DFT results

Within WC, Ra3Sr3S2O4 (#2) (remark: doubtful: it includes the strain energy of another functional's geometry) is found to have an energy of mixing from RaSrS2 and RaSrO2 in the R-3m structure of 97.56 meV/atom. Within HISS, AlPt (#123) is found to have a lowest optical phonon at the zone centre (negative if imaginary) of 217.4 cm⁻¹. Within AFQMC, CaPbSO6 (P312) is found to have a cohesive energy of 4.188 eV/atom. Within HSE06, Ge5Si3 (#160) is found to have an energy of formation of 0.0 eV per atom.